[r²SCAN] ordered Sc0.5Al0.5N (P4/mmm, no. 123), neutral scandium vacancy (V_Sc), 32-atom simulation cell (remark: doubtful: the moment doesn't fit the electron count, so bands are partly filled on this k-mesh): net spin moment of the cell = 0.750 μB, largest spin moment on one atom = 0.271 μB
[LDA] ordered Mg0.8Cd0.2S (Cm, no. 8), neutral interstitial lithium atom (Li_i), 30-atom simulation cell (remark: doubtful): net spin moment of the cell = 0.003 μB, largest spin moment on one atom = 0.000 μB
[LDA] InGaSSe (P3m1), neutral In vacancy (next to 1 In and 3 S), 48-atom cell (remark: doubtful): net spin moment of the cell = 0.000 μB, largest spin moment on one atom = 0.000 μB
[r2SCAN+D3(BJ)] paraelectric antimony sulfide iodide, selenium replacing iodine (Se_I), 1 out of 8: net spin moment of the cell = 0.999 μB, largest spin moment on one atom = 0.397 μB
[GGA-PBEsol] Ti2NbWCo8 (Pmm2, no. 25), neutral titanium vacancy (V_Ti) (next to 12 Co, 2 Nb and 2 Ti), 24-atom simulation cell (remark: doubtful): net spin moment of the cell = 1.831 μB
[rSCAN] ordered AlAs0.75Sb0.25 (P3m1, no. 156), neutral arsenic vacancy (V_As) (site 3 of 3), 32-atom simulation cell (remark: doubtful): net spin moment of the cell = 0.333 μB, largest spin moment on one atom = 0.018 μB
[SCAN] β-Mn2V2O7 (C2/m), neutral O vacancy (3-fold site), 33-atom cell: net spin moment of the cell = 32 μB, largest spin moment on one atom = 4.387 μB
[r²SCAN] MnO (R-3m), F substituting for O, 1 in 14 (remark: doubtful): net spin moment of the cell = 0.000 μB, largest spin moment on one atom = 4.165 μB
[GGA-PBE] ordered Al0.625Ga0.375Te0.5Se0.5, neutral gallium-on-selenium antisite defect (Ga_Se) (site 1 of 3) in a sheet, 32-atom simulation cell (remark: doubtful): net spin moment of the cell = 0.333 μB, largest spin moment on one atom = 0.102 μB
[GGA-PBE] Hf2SnSiO8 (I-4m2), B substituting for Si, 1 in 4 (remark: doubtful: the moment doesn't fit the electron count, so bands are partly filled on this k-mesh): net spin moment of the cell = 0.557 μB, largest spin moment on one atom = 0.091 μB
[GGA-PBEsol] zinc-blende GaP (F-43m), neutral Ga vacancy, 32-atom cell (remark: doubtful: the moment doesn't fit the electron count, so bands are partly filled on this k-mesh): net spin moment of the cell = 1.889 μB, largest spin moment on one atom = 0.150 μB
[GGA-PBE] BiSbSeTe2, neutral antimony vacancy (V_Sb) in a sheet, 35-atom simulation cell: net spin moment of the cell = 0.937 μB, largest spin moment on one atom = 0.039 μB